Relaxed structures from a DFT study of Cu on Zn's site in MgZn3Se4 (P-43m)

They can include metastable forms and reference structures, such as a clean host or a free molecule. Learned potentials proposed many of the starting structures, and made any amorphous part.

A periodic cell (CuMg6Se24Zn17, charge -1), relaxed in r2SCAN with forces of up to 0.14 eV/Å left:
48
Lattice="-5.7376 -5.7376 5.7376 -5.7376 5.7376 5.7376 -5.7376 0 -11.4751" pbc="T T T"
Se -7.204 -1.458 -10.003
Zn -8.591 0.007 -8.558
Se -10.011 -1.477 -7.184
Se -7.184 1.492 -7.24
Mg -5.769 0.027 -5.761
Zn -8.589 2.825 -5.772
Mg -11.449 -5.709 -5.709
Zn -8.624 -2.92 -5.705
Mg -11.493 -0.02 -5.704
Se -7.206 -1.464 -4.277
Se -10.003 1.463 -4.264
Se -10.03 -4.246 -4.233
Se -12.92 -1.493 -4.242
Cu -11.479 -2.875 -2.875
Zn -5.752 -2.869 -2.874
Zn -2.869 0.004 -2.87
Zn -11.476 2.856 -2.869
Zn -8.632 -0.031 -2.838
Se -7.213 -4.272 -1.472
Se -15.75 -1.461 -1.46
Se -10.037 -1.493 -1.496
Se -4.273 -1.466 -1.466
Se -12.946 1.461 -1.474
Se -7.204 1.474 -1.471
Se -10.012 4.279 -1.468
Zn -8.633 -2.836 -0.035
Mg -11.458 -0.019 -0.029
Mg -5.74 0.011 0.007
Zn -8.613 2.871 -0.007
Se -12.942 -1.477 1.449
Se -10.002 -4.269 1.458
Se -7.205 -1.469 1.471
Se -10.012 1.471 1.467
Se -4.264 1.465 1.472
Se -7.203 4.269 1.468
Zn -14.361 0.005 2.824
Zn -11.477 -2.869 2.85
Zn -5.739 -2.867 2.885
Zn -8.608 0 2.869
Zn -5.724 2.866 2.874
Se -7.213 -4.269 4.279
Se -10.015 -1.467 4.266
Se -7.202 1.469 4.271
Mg -11.477 0.012 5.734
Zn -8.599 2.872 5.743
Zn -8.585 -2.834 5.766
Se -10.012 1.477 7.208
Zn -8.587 -0.029 8.575

A periodic cell (CuMg6Se24Zn17, charge +1), relaxed in r2SCAN with forces of up to 0.11 eV/Å left:
48
Lattice="-5.7376 -5.7376 5.7376 -5.7376 5.7376 5.7376 -5.7376 0 -11.4751" pbc="T T T"
Se -7.198 -1.428 -9.992
Se -9.969 -1.451 -7.222
Se -7.251 1.615 -7.213
Zn -8.537 -2.853 -5.804
Mg -5.72 0.088 -5.786
Mg -11.494 -5.652 -5.703
Mg -11.482 -0.071 -5.711
Zn -8.686 2.885 -5.669
Se -9.97 -4.132 -4.266
Se -7.164 -1.445 -4.32
Se -10.045 1.433 -4.239
Cu -11.474 -2.912 -2.867
Zn -8.606 -0.069 -2.892
Zn -2.867 -0.016 -2.869
Zn -11.477 2.894 -2.865
Zn -5.764 2.851 -2.865
Zn -14.342 -0.06 -2.847
Se -7.165 -4.253 -1.466
Se -9.995 -1.591 -1.487
Se -4.262 -1.48 -1.465
Se -12.909 1.434 -1.497
Se -7.255 1.447 -1.486
Se -10.011 4.312 -1.486
Zn -8.553 -2.9 0.041
Mg -11.471 -0.07 -0.025
Mg -5.752 -0.002 -0.022
Zn -8.625 2.872 -0.005
Se -10.008 1.434 1.439
Se -10.004 -4.258 1.487
Se -12.981 -1.456 1.484
Se -7.186 -1.472 1.479
Se -4.313 1.478 1.467
Se -7.213 4.254 1.468
Zn -2.868 0.063 2.845
Zn -11.446 2.87 2.839
Zn -5.715 -2.882 2.862
Zn -8.613 -0.017 2.87
Zn -14.335 0.067 2.885
Zn -5.769 2.862 2.899
Se -7.214 -4.251 4.253
Se -10.038 -1.474 4.263
Se -7.21 1.429 4.3
Se -4.316 4.292 4.313
Zn -8.66 -2.892 5.705
Zn -8.588 2.874 5.741
Mg -11.466 0.003 5.764
Se -7.228 -1.596 7.229
Se -9.961 1.454 7.224

A periodic cell (CuMg6Se24Zn17, charge +1, net moment 2 μB), relaxed in r2SCAN:
48
Lattice="-5.7376 -5.7376 5.7376 -5.7376 5.7376 5.7376 -5.7376 0 -11.4751" pbc="T T T"
Se -7.204 -1.453 -10
Se -10 -1.471 -7.2
Se -7.249 1.553 -7.25
Zn -8.564 -2.864 -5.76
Mg -5.724 0.063 -5.784
Mg -11.488 -5.675 -5.692
Mg -11.477 -0.044 -5.703
Zn -8.656 2.879 -5.715
Se -7.175 -1.444 -4.308
Se -10.022 1.456 -4.258
Se -9.968 -4.187 -4.218
Se -12.953 -1.535 -4.195
Cu -11.48 -2.922 -2.873
Zn -8.589 -0.021 -2.898
Zn -2.868 -0.011 -2.869
Zn -11.475 2.878 -2.868
Zn -5.744 2.861 -2.864
Zn -14.363 -0.013 -2.843
Se -7.18 -4.261 -1.479
Se -10.009 -1.535 -1.535
Se -4.267 -1.473 -1.471
Se -12.931 1.46 -1.478
Se -7.228 1.463 -1.479
Se -10.007 4.287 -1.477
Zn -8.584 -2.894 -0.003
Mg -11.48 -0.042 -0.032
Mg -5.746 0.003 -0.012
Zn -8.615 2.868 -0.001
Se -10.009 1.443 1.447
Se -10.001 -4.253 1.472
Se -12.951 -1.474 1.465
Se -7.21 -1.471 1.46
Se -4.297 1.471 1.479
Se -7.209 4.262 1.472
Zn -11.459 2.872 2.842
Zn -5.731 -2.876 2.862
Zn -14.318 0.005 2.883
Zn -8.61 -0.009 2.868
Zn -2.887 0.002 2.85
Zn -5.757 2.869 2.895
Se -7.212 -4.25 4.268
Se -10.01 -1.47 4.278
Se -7.205 1.439 4.29
Se -4.306 4.296 4.304
Zn -8.635 -2.893 5.742
Zn -8.598 2.869 5.734
Mg -11.473 0.004 5.751
Se -9.988 1.468 7.214

A periodic cell (CuMg6Se24Zn17, charge +3), relaxed in r2SCAN:
48
Lattice="-5.7376 -5.7376 5.7376 -5.7376 5.7376 5.7376 -5.7376 0 -11.4751" pbc="T T T"
Se -7.193 -1.44 -9.998
Se -9.97 -1.46 -7.222
Se -7.269 1.615 -7.244
Se -10.038 4.295 -7.172
Zn -8.535 -2.841 -5.801
Mg -5.729 0.074 -5.78
Mg -11.482 -5.667 -5.7
Mg -11.466 -0.066 -5.719
Zn -8.679 2.9 -5.676
Se -7.183 -1.443 -4.307
Se -9.951 -4.124 -4.227
Se -12.948 -1.579 -4.202
Se -10.042 1.452 -4.248
Cu -11.478 -2.94 -2.871
Zn -8.602 -0.037 -2.906
Zn -2.868 -0.013 -2.868
Zn -11.475 2.882 -2.866
Zn -5.77 2.856 -2.857
Zn -14.35 -0.031 -2.835
Se -7.189 -4.247 -1.479
Se -10.021 -1.572 -1.528
Se -4.264 -1.477 -1.471
Se -12.912 1.453 -1.489
Se -7.27 1.456 -1.481
Se -10.019 4.3 -1.474
Zn -8.564 -2.919 0.04
Mg -11.491 -0.063 -0.014
Mg -5.751 0.005 -0.019
Zn -8.618 2.864 0.026
Se -10.017 -4.252 1.492
Se -12.982 -1.465 1.49
Se -7.206 -1.48 1.47
Se -10.016 1.436 1.456
Se -4.292 1.482 1.475
Se -7.21 4.26 1.475
Zn -2.877 0.019 2.822
Zn -11.46 2.881 2.837
Zn -5.703 -2.879 2.851
Zn -14.331 0.018 2.911
Zn -8.612 -0.019 2.87
Zn -5.753 2.873 2.9
Se -7.194 -4.246 4.248
Se -10.019 -1.481 4.271
Se -7.199 1.431 4.283
Zn -8.649 -2.918 5.696
Zn -8.589 2.865 5.708
Mg -11.469 0.01 5.758
Se -9.947 1.462 7.215

A periodic cell (CuMg6Se24Zn17, net moment 1 μB), relaxed in r2SCAN:
48
Lattice="-5.7376 -5.7376 5.7376 -5.7376 5.7376 5.7376 -5.7376 0 -11.4751" pbc="T T T"
Se -7.195 -1.445 -10.001
Zn -8.59 0.044 -8.608
Se -9.975 -1.461 -7.215
Se -7.218 1.566 -7.22
Zn -8.563 -2.884 -5.775
Mg -5.736 0.062 -5.779
Mg -11.471 -5.677 -5.71
Mg -11.482 -0.06 -5.715
Zn -8.65 2.855 -5.71
Se -9.992 -4.178 -4.268
Se -7.173 -1.461 -4.309
Se -10.024 1.431 -4.25
Cu -11.47 -2.876 -2.874
Zn -14.333 -0.066 -2.872
Zn -8.611 -0.069 -2.874
Zn -2.867 -0.019 -2.873
Zn -11.473 2.867 -2.872
Zn -5.757 2.86 -2.883
Se -7.186 -4.263 -1.47
Se -10.002 -1.559 -1.476
Se -4.265 -1.481 -1.465
Se -12.921 1.432 -1.495
Se -7.23 1.449 -1.489
Se -10.011 4.296 -1.486
Zn -8.578 -2.876 0.022
Mg -11.464 -0.054 -0.024
Mg -5.744 -0.001 -0.014
Zn -8.617 2.867 -0.022
Se -10.007 1.449 1.443
Se -10 -4.269 1.476
Se -12.971 -1.464 1.468
Se -7.184 -1.469 1.48
Se -4.289 1.469 1.464
Se -7.208 4.254 1.459
Zn -11.462 2.863 2.849
Zn -5.717 -2.879 2.872
Zn -14.349 0.048 2.854
Zn -8.607 -0.007 2.867
Zn -5.75 2.857 2.882
Se -7.212 -4.267 4.256
Se -10.029 -1.47 4.253
Se -7.202 1.443 4.29
Se -4.301 4.276 4.297
Zn -8.637 -2.88 5.712
Mg -11.469 0.002 5.744
Zn -8.592 2.865 5.748
Se -7.212 -1.567 7.213
Se -9.979 1.45 7.219

A periodic cell (CuMg6Se24Zn17, charge +2, net moment 1 μB), relaxed in r2SCAN:
48
Lattice="-5.7376 -5.7376 5.7376 -5.7376 5.7376 5.7376 -5.7376 0 -11.4751" pbc="T T T"
Se -7.196 -1.432 -9.994
Se -9.97 -1.458 -7.222
Se -7.26 1.613 -7.226
Zn -8.531 -2.848 -5.802
Mg -5.723 0.078 -5.779
Mg -11.487 -5.659 -5.699
Mg -11.469 -0.066 -5.718
Zn -8.686 2.893 -5.677
Se -7.169 -1.448 -4.311
Se -9.958 -4.125 -4.246
Se -12.954 -1.584 -4.22
Se -10.043 1.443 -4.243
Cu -11.478 -2.93 -2.87
Zn -8.6 -0.052 -2.904
Zn -2.869 -0.018 -2.868
Zn -11.475 2.889 -2.867
Zn -5.77 2.854 -2.861
Zn -14.352 -0.049 -2.838
Se -7.177 -4.247 -1.475
Se -10.009 -1.577 -1.513
Se -4.264 -1.479 -1.465
Se -12.913 1.444 -1.496
Se -7.259 1.45 -1.486
Se -10.015 4.308 -1.483
Zn -8.565 -2.907 0.037
Mg -11.485 -0.061 -0.017
Mg -5.749 0.001 -0.018
Zn -8.622 2.872 -0.001
Se -10.006 1.435 1.444
Se -10.01 -4.254 1.49
Se -12.981 -1.461 1.485
Se -7.197 -1.476 1.475
Se -4.302 1.482 1.475
Se -7.214 4.256 1.47
Zn -2.871 0.042 2.835
Zn -11.445 2.871 2.839
Zn -5.706 -2.882 2.857
Zn -14.331 0.042 2.899
Zn -8.612 -0.014 2.87
Zn -5.769 2.866 2.899
Se -7.204 -4.251 4.251
Se -10.026 -1.476 4.267
Se -7.208 1.431 4.296
Se -4.313 4.291 4.308
Zn -8.653 -2.909 5.701
Zn -8.589 2.873 5.735
Mg -11.472 0.005 5.76
Se -9.956 1.455 7.22

A periodic cell (CuMg6Se24Zn17, charge +2, net moment 3 μB), relaxed in r2SCAN:
48
Lattice="-5.7376 -5.7376 5.7376 -5.7376 5.7376 5.7376 -5.7376 0 -11.4751" pbc="T T T"
Se -7.205 -1.467 -10.005
Se -7.221 1.536 -7.265
Se -9.998 -1.47 -7.206
Zn -8.578 -2.851 -5.754
Mg -5.721 0.046 -5.763
Mg -11.495 -5.693 -5.712
Mg -11.477 -0.026 -5.724
Zn -8.64 2.89 -5.721
Se -7.191 -1.456 -4.289
Se -10.013 1.455 -4.266
Se -10.002 -4.2 -4.204
Se -12.949 -1.538 -4.206
Cu -11.479 -2.872 -2.866
Zn -8.588 -0.003 -2.895
Zn -2.87 -0.019 -2.87
Zn -11.475 2.872 -2.868
Zn -5.746 2.864 -2.861
Zn -14.36 -0.001 -2.843
Se -7.196 -4.256 -1.48
Se -10.006 -1.534 -1.529
Se -4.269 -1.473 -1.472
Se -12.94 1.459 -1.47
Se -7.229 1.47 -1.475
Se -10.011 4.272 -1.469
Zn -8.582 -2.895 0.019
Mg -11.479 -0.025 -0.011
Mg -5.743 0 -0.013
Zn -8.611 2.865 0.013
Se -10.004 -4.253 1.481
Se -12.957 -1.47 1.472
Se -7.206 -1.469 1.466
Se -10.003 1.448 1.459
Se -4.282 1.478 1.48
Se -7.207 4.264 1.473
Zn -2.878 -0.008 2.837
Zn -11.459 2.867 2.847
Zn -5.727 -2.877 2.859
Zn -14.337 -0.004 2.9
Zn -8.607 -0.011 2.868
Zn -5.757 2.866 2.888
Se -7.211 -4.253 4.256
Se -10.01 -1.467 4.272
Se -7.208 1.446 4.277
Se -4.289 4.284 4.287
Zn -8.636 -2.897 5.717
Zn -8.6 2.863 5.72
Mg -11.476 0.001 5.751
Se -9.984 1.469 7.208

A periodic cell (CuMg12Se48Zn35, charge -1), relaxed in r2SCAN:
96
Lattice="5.7376 11.4751 5.7376 5.7376 5.7376 -11.4751 -5.7376 11.4751 -5.7376" pbc="T T T"
Mg 0.023 17.244 -17.177
Se 1.457 18.702 -15.718
Zn 2.866 11.472 -14.335
Zn -0.003 14.355 -14.346
Zn 2.848 22.919 -14.306
Se 4.272 12.938 -12.937
Se 1.467 15.753 -12.95
Se 4.266 18.683 -12.94
Mg 0.004 11.476 -11.474
Zn -2.867 14.343 -11.475
Zn 2.855 14.342 -11.485
Mg -0.025 17.241 -11.506
Mg 5.732 17.215 -11.478
Zn 2.84 20.118 -11.507
Mg 5.733 22.956 -11.469
Zn 2.891 8.642 -11.441
Mg 5.714 11.444 -11.442
Se 4.287 9.979 -9.98
Se 1.47 12.943 -10.005
Se -1.466 15.746 -10.01
Se 4.266 15.739 -10.009
Se 1.469 18.684 -10.018
Se 7.208 18.678 -10.003
Se 4.269 21.481 -10.007
Zn 2.896 5.762 -8.569
Zn 0.016 8.605 -8.601
Cu 5.744 8.606 -8.602
Zn 2.9 11.439 -8.64
Zn -2.866 11.471 -8.598
Zn -0.006 14.336 -8.613
Zn 5.733 14.33 -8.608
Zn 2.86 17.214 -8.619
Zn 8.615 17.212 -8.592
Zn 5.734 20.088 -8.609
Zn 2.869 22.949 -8.615
Se 4.283 7.229 -7.228
Se 1.476 10.006 -7.205
Se 7.194 9.988 -7.228
Se -1.466 12.945 -7.205
Se 4.272 12.933 -7.206
Se 1.468 15.743 -7.209
Se 7.203 15.739 -7.206
Se 4.272 18.675 -7.209
Se 10.009 18.685 -7.195
Se 1.47 21.48 -7.209
Se 7.202 21.479 -7.206
Se 4.269 24.418 -7.208
Zn 2.894 8.571 -5.767
Mg 5.763 11.444 -5.765
Mg 0.006 5.735 -5.736
Zn -2.87 8.613 -5.742
Mg -0.001 11.466 -5.743
Zn -2.895 14.309 -5.703
Zn 2.874 14.332 -5.748
Zn 8.609 14.344 -5.73
Mg -0.006 17.206 -5.735
Mg 5.746 17.215 -5.73
Zn 2.872 20.076 -5.742
Se 1.468 7.203 -4.266
Se -1.466 10.001 -4.268
Se 4.268 10.006 -4.277
Se 1.465 12.944 -4.272
Se 7.201 12.94 -4.272
Se -1.469 15.744 -4.266
Se 4.268 15.74 -4.27
Se 10.003 15.751 -4.266
Se 1.467 18.682 -4.27
Se 7.211 18.681 -4.264
Se 4.27 21.477 -4.27
Zn 0 2.873 -2.856
Zn 2.858 5.724 -2.868
Zn -0.006 8.594 -2.875
Zn 5.737 8.604 -2.885
Zn -2.889 11.502 -2.901
Zn 2.865 11.462 -2.88
Zn -0.012 14.341 -2.869
Zn 5.739 14.336 -2.869
Zn 2.865 17.208 -2.868
Zn -0.002 20.085 -2.865
Se 1.47 4.265 -1.456
Se 4.271 7.204 -1.474
Se 1.465 10.002 -1.47
Se 4.264 12.937 -1.47
Se 1.463 15.747 -1.466
Se 7.202 15.735 -1.469
Se -1.465 18.688 -1.466
Se 4.269 18.678 -1.468
Se 1.461 21.488 -1.467
Zn 2.86 8.594 -0.001
Mg 5.741 11.475 0.001
Zn 2.865 14.343 -0.003
Se 1.471 7.197 1.473
Se 4.266 10.007 1.465
Se 7.206 12.943 1.474
Se 4.265 15.743 1.468
Se 1.472 18.685 1.469

A periodic cell (CuMg12Se48Zn35, charge +1, net moment 2 μB), relaxed in r2SCAN:
96
Lattice="5.7376 11.4751 5.7376 5.7376 5.7376 -11.4751 -5.7376 11.4751 -5.7376" pbc="T T T"
Se 1.478 18.737 -15.685
Zn -0.006 14.356 -14.342
Se 1.47 15.758 -12.946
Se 4.263 24.425 -12.934
Mg -0.009 11.487 -11.473
Mg 5.725 11.466 -11.453
Zn 2.869 14.356 -11.479
Mg 0.008 17.248 -11.488
Zn 2.904 20.088 -11.451
Mg 5.731 5.789 -11.445
Se 4.248 9.96 -9.988
Se 7.205 12.941 -9.998
Se 1.458 12.963 -10.007
Se -1.476 15.768 -10.018
Se 4.268 15.752 -10.009
Se 1.476 18.694 -10.003
Se 4.278 21.5 -9.995
Se 7.203 24.434 -10
Cu 5.732 8.642 -8.617
Zn -2.881 11.492 -8.61
Zn 2.854 11.481 -8.621
Zn -0.001 14.381 -8.611
Zn 5.731 14.354 -8.611
Zn 2.872 17.222 -8.609
Zn 8.602 17.216 -8.604
Zn 0.006 20.087 -8.602
Zn 5.729 20.083 -8.608
Zn 2.865 22.958 -8.606
Zn 8.596 22.952 -8.603
Se 4.283 7.257 -7.235
Se 7.228 9.937 -7.221
Se 1.459 10.014 -7.217
Se 4.274 12.933 -7.22
Se -1.479 12.963 -7.205
Se 1.477 15.755 -7.204
Se 7.2 15.753 -7.206
Se 4.261 18.693 -7.204
Se 10.001 18.699 -7.203
Se 1.468 21.492 -7.207
Se 7.185 21.494 -7.215
Se 4.265 24.431 -7.208
Mg 5.738 11.452 -5.761
Zn 8.574 20.097 -5.756
Zn 2.868 2.879 -5.742
Zn -2.881 8.618 -5.734
Zn 2.859 8.642 -5.736
Mg -0.004 11.498 -5.733
Zn 2.874 14.339 -5.747
Zn -2.858 14.384 -5.73
Zn 8.596 14.359 -5.74
Mg 0.016 17.233 -5.732
Mg 5.725 17.221 -5.742
Zn 2.861 20.093 -5.738
Se 1.472 7.214 -4.275
Se -1.476 10.019 -4.266
Se 4.271 10.01 -4.264
Se 7.204 12.937 -4.286
Se 1.476 12.953 -4.267
Se 4.264 15.746 -4.273
Se -1.453 15.752 -4.255
Se 10.003 15.759 -4.267
Se 1.468 18.704 -4.255
Se 7.189 18.702 -4.269
Se 4.254 21.5 -4.266
Zn -0.003 2.884 -2.871
Zn 2.873 5.756 -2.864
Zn 0 8.622 -2.863
Zn 2.873 11.491 -2.864
Zn 5.736 14.345 -2.886
Zn 0.026 14.36 -2.853
Zn -2.865 17.21 -2.871
Zn 2.864 17.221 -2.873
Zn 8.596 17.237 -2.886
Zn 0 20.107 -2.852
Zn 5.705 20.092 -2.867
Zn -2.843 11.497 -2.841
Se 1.465 4.282 -1.463
Se -1.466 7.205 -1.465
Se 4.275 7.212 -1.463
Se 1.479 10.008 -1.469
Se -1.438 12.956 -1.452
Se 4.277 12.956 -1.468
Se 1.481 15.759 -1.46
Se 7.212 15.757 -1.48
Se 4.255 18.69 -1.463
Se 1.462 21.516 -1.445
Zn 2.872 8.61 0.001
Mg 0.022 11.477 0.014
Mg 5.737 11.481 0.003
Zn 2.873 14.355 0.001
Mg 0.006 17.223 0.005
Mg 5.73 17.22 -0.004
Se 4.267 10.012 1.478
Se 1.477 12.958 1.475
Se 7.199 12.96 1.465
Se 4.266 15.757 1.474

A periodic cell (CuMg12Se48Zn35, net moment 1 μB), relaxed in r2SCAN:
96
Lattice="5.7376 11.4751 5.7376 5.7376 5.7376 -11.4751 -5.7376 11.4751 -5.7376" pbc="T T T"
Zn 0.004 14.363 -14.341
Zn 2.863 22.909 -14.329
Se 1.473 15.777 -12.957
Se 4.265 12.935 -12.93
Se 4.257 24.416 -12.934
Mg 5.748 5.792 -11.454
Mg 5.733 11.434 -11.461
Mg -0.001 11.476 -11.475
Zn -2.858 14.354 -11.481
Zn 2.862 14.356 -11.487
Mg 0.002 17.26 -11.494
Zn 2.895 20.07 -11.454
Se 4.269 9.947 -9.998
Se 1.488 12.936 -10.016
Se 7.205 12.917 -9.994
Se 4.272 15.74 -10.008
Se -1.462 15.765 -10.021
Se 1.482 18.682 -9.995
Se 4.28 21.487 -9.999
Se 7.209 24.43 -9.998
Zn 2.881 5.791 -8.592
Cu 5.74 8.612 -8.597
Zn 2.875 11.439 -8.613
Zn -2.874 11.483 -8.608
Zn 5.734 14.329 -8.61
Zn 0.017 14.352 -8.634
Zn 2.874 17.199 -8.608
Zn 0.005 20.079 -8.604
Zn 5.732 20.075 -8.607
Zn 2.873 22.949 -8.608
Zn 8.605 22.944 -8.604
Se 4.269 7.287 -7.194
Se 7.218 9.935 -7.197
Se 1.448 10.015 -7.195
Se 4.28 12.916 -7.213
Se -1.457 12.962 -7.23
Se 1.478 15.736 -7.206
Se 7.206 15.739 -7.215
Se 4.267 18.676 -7.206
Se 9.996 18.686 -7.214
Se 1.473 21.483 -7.206
Se 7.192 21.482 -7.216
Se 4.275 24.426 -7.212
Zn -2.843 14.366 -5.757
Zn 8.592 20.087 -5.75
Mg 0 5.748 -5.74
Zn -2.874 8.618 -5.736
Zn 2.854 8.635 -5.716
Mg 5.753 11.437 -5.749
Mg -0.011 11.494 -5.735
Zn 2.88 14.325 -5.749
Zn 8.615 14.367 -5.727
Mg 0.019 17.221 -5.739
Mg 5.732 17.201 -5.742
Zn 2.871 20.081 -5.739
Se 1.455 7.224 -4.267
Se -1.478 10.019 -4.264
Se 1.475 12.944 -4.267
Se 7.215 12.94 -4.283
Se -4.259 13.028 -4.268
Se 4.265 15.736 -4.269
Se -1.446 15.752 -4.274
Se 10.012 15.781 -4.254
Se 1.472 18.697 -4.258
Se 7.19 18.686 -4.283
Se 4.262 21.485 -4.265
Se 4.269 10.014 -4.25
Zn 2.869 5.753 -2.884
Zn -0.015 8.609 -2.858
Zn -2.875 11.522 -2.887
Zn 2.869 11.479 -2.858
Zn 0.008 14.343 -2.87
Zn 5.749 14.341 -2.876
Zn 2.865 17.21 -2.87
Zn -0.007 20.091 -2.858
Zn 5.731 20.082 -2.868
Se 1.482 4.275 -1.488
Se 4.277 7.203 -1.47
Se 1.475 9.999 -1.466
Se -1.448 12.943 -1.458
Se 4.278 12.952 -1.463
Se 1.47 15.746 -1.468
Se 7.22 15.76 -1.476
Se 4.259 18.689 -1.469
Se 1.462 21.5 -1.458
Zn 2.86 8.582 0
Mg 0.011 11.467 0.004
Mg 5.74 11.474 0.004
Zn 2.868 14.346 -0.002
Mg 0.007 17.217 0.006
Se 4.261 9.996 1.461
Se 1.471 12.946 1.468
Se 7.209 12.958 1.461
Se 4.269 15.748 1.463
Zn 2.869 11.468 2.862
Zn 5.735 14.347 2.864

A periodic cell (CuMg6Se24Zn17, charge +1, net moment 2 μB), relaxed in HSE06:
48
Lattice="-5.7376 -5.7376 5.7376 -5.7376 5.7376 5.7376 -5.7376 0 -11.4751" pbc="T T T"
Se -7.204 -1.451 -10.001
Se -7.268 1.559 -7.251
Se -10.006 -1.468 -7.203
Zn -8.549 -2.841 -5.77
Mg -5.714 0.059 -5.786
Mg -11.498 -5.678 -5.69
Mg -11.469 -0.045 -5.703
Zn -8.667 2.9 -5.705
Se -7.162 -1.435 -4.314
Se -10.028 1.454 -4.264
Se -9.942 -4.185 -4.219
Se -12.973 -1.538 -4.18
Cu -11.476 -2.934 -2.879
Zn -8.573 -0.002 -2.917
Zn -2.868 -0.008 -2.868
Zn -11.475 2.883 -2.868
Zn -5.741 2.861 -2.855
Zn -14.385 0.004 -2.825
Se -7.164 -4.264 -1.478
Se -9.99 -1.54 -1.548
Se -4.268 -1.469 -1.472
Se -12.927 1.456 -1.475
Se -7.226 1.456 -1.469
Se -10.01 4.286 -1.473
Zn -8.571 -2.915 0.005
Mg -11.49 -0.042 -0.031
Mg -5.744 -0.004 -0.015
Zn -8.612 2.872 0.002
Se -10.011 1.429 1.43
Se -10.011 -4.26 1.468
Se -12.946 -1.472 1.468
Se -7.214 -1.464 1.452
Se -4.313 1.471 1.476
Se -7.208 4.267 1.473
Zn -2.903 -0.003 2.834
Zn -11.446 2.872 2.836
Zn -5.736 -2.873 2.854
Zn -14.305 -0.006 2.902
Zn -8.609 -0.004 2.869
Zn -5.767 2.869 2.9
Se -7.202 -4.256 4.272
Se -10.007 -1.464 4.285
Se -7.202 1.428 4.308
Se -4.318 4.302 4.313
Zn -8.646 -2.91 5.733
Zn -8.601 2.873 5.733
Mg -11.474 -0.003 5.754
Se -9.994 1.463 7.205

A periodic cell (CuMg6Se24Zn17, net moment 1 μB), relaxed in HSE06:
48
Lattice="-5.7376 -5.7376 5.7376 -5.7376 5.7376 5.7376 -5.7376 0 -11.4751" pbc="T T T"
Se -7.195 -1.445 -10.002
Zn -8.593 0.045 -8.611
Se -9.978 -1.454 -7.217
Se -7.222 1.561 -7.198
Zn -8.554 -2.868 -5.782
Mg -5.734 0.05 -5.77
Mg -11.473 -5.69 -5.717
Mg -11.483 -0.058 -5.723
Zn -8.657 2.874 -5.702
Se -9.989 -4.184 -4.291
Se -7.171 -1.454 -4.303
Se -10.028 1.427 -4.26
Cu -11.473 -2.876 -2.873
Zn -14.333 -0.061 -2.871
Zn -8.614 -0.063 -2.872
Zn -2.867 -0.017 -2.873
Zn -11.472 2.868 -2.874
Zn -5.761 2.861 -2.878
Se -7.177 -4.269 -1.468
Se -9.993 -1.56 -1.455
Se -4.265 -1.478 -1.465
Se -12.917 1.429 -1.488
Se -7.225 1.443 -1.48
Se -10.013 4.294 -1.482
Zn -8.566 -2.888 0.031
Mg -11.463 -0.052 -0.018
Mg -5.743 -0.007 -0.013
Zn -8.616 2.869 -0.02
Se -10.008 1.446 1.44
Se -10.007 -4.272 1.476
Se -12.966 -1.455 1.472
Se -7.183 -1.466 1.479
Se -4.296 1.467 1.459
Se -7.208 4.258 1.46
Zn -11.458 2.865 2.847
Zn -5.711 -2.875 2.87
Zn -14.351 0.047 2.859
Zn -8.606 -0.002 2.866
Zn -5.753 2.859 2.883
Se -7.202 -4.273 4.253
Se -10.029 -1.465 4.253
Se -7.202 1.442 4.295
Se -4.304 4.28 4.292
Zn -8.645 -2.892 5.697
Mg -11.471 -0.005 5.745
Zn -8.594 2.868 5.749
Se -7.223 -1.567 7.192
Se -9.985 1.443 7.211

A periodic cell (CuMg6Se24Zn17, charge -1), relaxed in HSE06:
48
Lattice="-5.7376 -5.7376 5.7376 -5.7376 5.7376 5.7376 -5.7376 0 -11.4751" pbc="T T T"
Zn -8.592 0.01 -8.56
Se -10.014 -1.473 -7.19
Se -7.196 1.48 -7.222
Mg -5.769 0.02 -5.763
Zn -8.592 2.83 -5.767
Mg -11.449 -5.717 -5.709
Zn -8.623 -2.909 -5.71
Mg -11.494 -0.026 -5.705
Se -10.019 -4.259 -4.254
Se -12.937 -1.48 -4.258
Se -7.201 -1.463 -4.273
Se -10.011 1.464 -4.268
Cu -11.478 -2.872 -2.874
Zn -5.752 -2.869 -2.871
Zn -2.869 0.007 -2.869
Zn -11.476 2.863 -2.868
Zn -8.631 -0.028 -2.842
Se -7.208 -4.276 -1.466
Se -10.019 -1.479 -1.48
Se -4.276 -1.463 -1.465
Se -12.942 1.463 -1.47
Se -7.197 1.47 -1.47
Se -10.007 4.278 -1.466
Zn -8.628 -2.835 -0.03
Mg -11.459 -0.025 -0.03
Mg -5.74 0.007 0.007
Zn -8.611 2.87 -0.008
Se -10.006 -4.276 1.454
Se -12.94 -1.473 1.453
Se -7.202 -1.465 1.472
Se -1.471 -1.461 1.468
Se -10.016 1.467 1.463
Se -4.269 1.461 1.468
Se -7.202 4.274 1.465
Zn -14.361 0.01 2.824
Zn -11.475 -2.868 2.85
Zn -5.741 -2.867 2.886
Zn -8.607 0.004 2.869
Zn -5.724 2.868 2.871
Se -7.209 -4.275 4.283
Se -10.016 -1.464 4.266
Se -7.197 1.466 4.276
Se -4.278 4.276 4.275
Mg -11.476 0.008 5.734
Zn -8.603 2.871 5.743
Zn -8.589 -2.835 5.764
Se -10.017 1.472 7.207
Zn -8.587 -0.028 8.579
